Mg₂Li₂RbCsO₄ (space group Cm, #8); PBE0 (remark: doubtful: it includes the strain energy of another functional's geometry); energy of mixing from CsLiMgO2 and RbLiMgO2 in the C2/m structure 3.829 meV/atom